First-principles data

When N incorporated on the O sublattice (N_O) (next to 2 Zr) in Pb2ZrTiO6 (space group Cm, No. 8) (substitution level 1/18) is calculated with DFT-HSE06, the calculated largest energy gap near the Fermi level is 1.490 eV, the calculated HOMO-LUMO energy gap ΔEHL is 1.435 eV, the total spin moment ms of the cell is 1 μB and the highest spin magnetic moment among all atomic sites is 0.701 μB.